Calculated properties

trigonal Nb₃Ta₂Ti₃C₄ (P3m1, no. 156) by optB88-vdW (remark: doubtful: the average over energy may be far from the value at the Fermi level itself, and can even change the other way) -> density of electronic states g(E) within roughly 0.4 eV on either side of the Fermi level 0.691 states/eV per atom
PdNiGeSi (Pmm2), Sn substituting for Ge, 25% Sn by MS2 -> density of electronic states g(E) within roughly 0.4 eV on either side of the Fermi level 0.283 states/eV per atom
A15 Nb3Al (Pm-3n), Mg substituting for Al, 12.5% Mg by PBE -> density of electronic states g(E) within roughly 0.4 eV on either side of the Fermi level 1.288 states/eV per atom
CaCu5-type Cu₅La by PBE -> density of electronic states g(E) within roughly 0.4 eV on either side of the Fermi level 0.619 states/eV per atom
trigonal Mo₃TiCN₃ (P3m1, no. 156) by PBE -> density of electronic states g(E) within roughly 0.4 eV on either side of the Fermi level 0.332 states/eV per atom
monoclinic ordered Hf₀.₅Ti₀.₅ (C2/m, no. 12) by PBE -> density of electronic states g(E) within roughly 0.4 eV on either side of the Fermi level 1.199 states/eV per atom, free-carrier plasma energy averaged over all directions 3.719 eV, bulk resistivity × MFP, directional mean 12.60 10⁻¹⁶ Ω m², mixing enthalpy (reference states: Hf and Ti, both in space group P63/mmc) 36.69 meV atom⁻¹
trigonal InAgI₄ (P-3m1, no. 164), substitutional Te on the I site (TeI) (site 3 of 4), 1 in 24 by PBE+D3(BJ) -> density of electronic states g(E) within roughly 0.4 eV on either side of the Fermi level 0.698 states/eV per atom
NbTaSi2 (Pmm2) by PW91 -> density of electronic states g(E) within roughly 0.4 eV on either side of the Fermi level 0.406 states/eV per atom
rhombohedral InGaSbBi (R3m, no. 160), neutral In vacancy (VIn), 28-atom cell by r2SCAN+D4 -> density of electronic states g(E) within roughly 0.4 eV on either side of the Fermi level 0.284 states/eV per atom
Nb2CuAl (Pmmm), Zn substituting for Cu, under +1% of biaxial strain in the (001) plane ({100} on the underlying tetragonal axes), 25% Zn by r²SCAN -> density of electronic states g(E) within roughly 0.4 eV on either side of the Fermi level 0.546 states/eV per atom
Al2PN (P-4m2) by LDA (remark: doubtful) -> density of electronic states g(E) within roughly 0.4 eV on either side of the Fermi level 0.095 states/eV per atom
ZrMoN2 (P-6m2) by PBEsol -> density of electronic states g(E) within roughly 0.4 eV on either side of the Fermi level 0.426 states/eV per atom
RuO2 (P42/mnm), neutral O interstitial, 24-atom cell by vdW-DF-cx -> density of electronic states g(E) within roughly 0.4 eV on either side of the Fermi level 0.655 states/eV per atom
NiAs-type chromium antimonide, (11-20) slab, 4.0 Å film by PBE -> density of electronic states g(E) within roughly 0.4 eV on either side of the Fermi level 0.527 states/eV per atom, spin polarization P close to the Fermi level 63.06 %, largest on-site spin moment 3.213 Bohr magnetons
orthorhombic PtIrSi₂ (Pmn2₁, no. 31) by vdW-DF-cx -> density of electronic states g(E) within roughly 0.4 eV on either side of the Fermi level 0.149 states/eV per atom
Cu3Al5 (Pmm2), neutral Al-on-Cu antisite (site 1 of 2), 32-atom cell by PW91 -> density of electronic states g(E) within roughly 0.4 eV on either side of the Fermi level 0.335 states/eV per atom
rhombohedral HfTi₃CN₃ (R3m, no. 160), neutral Hf vacancy (VHf), under +4.5% of biaxial strain in the (0001) plane, 32-atom cell by vdW-DF-cx -> density of electronic states g(E) within roughly 0.4 eV on either side of the Fermi level 0.317 states/eV per atom
WC-type molybdenum mononitride by RPBE -> density of electronic states g(E) within roughly 0.4 eV on either side of the Fermi level 0.581 states/eV per atom
orthorhombic Al₆TaTi (Cmmm, no. 65), substitutional Zr on the Ti site (ZrTi), 1 in 4 by PBEsol -> density of electronic states g(E) within roughly 0.4 eV on either side of the Fermi level 0.304 states/eV per atom
tetragonal NiCo₂Si₆ (I4/mmm, no. 139), neutral Si vacancy (VSi) (next to 4 Co), 45-atom cell by PBE -> density of electronic states g(E) within roughly 0.4 eV on either side of the Fermi level 0.281 states/eV per atom
HfTi2VO8 (Cmmm) by MS2 (remark: doubtful) -> density of electronic states g(E) within roughly 0.4 eV on either side of the Fermi level 0.209 states/eV per atom, spin polarization P close to the Fermi level 99.93 %
orthorhombic AuCoSi₂ (Pmn2₁, no. 31) by PBE+rVV10L -> density of electronic states g(E) within roughly 0.4 eV on either side of the Fermi level 0.369 states/eV per atom
rhombohedral Zr₃CN (R3c, no. 161) by LDA -> density of electronic states g(E) within roughly 0.4 eV on either side of the Fermi level 0.626 states/eV per atom
tetragonal CoFeLa₂Si₂ (P-4m2, no. 115), neutral Fe-on-Si antisite defect (FeSi), 24-atom cell by PBE -> density of electronic states g(E) within roughly 0.4 eV on either side of the Fermi level 0.780 states/eV per atom, spin polarization P close to the Fermi level -1.83 %, net spin magnetization integrated over the cell 3.182 Bohr magnetons, largest on-site spin moment 2.362 Bohr magnetons